First-principles data

(010)-oriented TaNb₂Mo₃ surface (Cmmm), 9.2 Å thick film | r2SCAN | electron work function 4.61 eV
HfMn2 (P63/mmc), (10-10) surface, 4.2 Å film | PBEsol | electron work function 3.79 eV
Au3In3Sb (R-3), (11-20) surface, 8.3 Å film | HSE06 | electron work function 4.22 eV
NiAl5 (P4/mmm), (110) surface, 7.9 Å film | HISS | electron work function 4.54 eV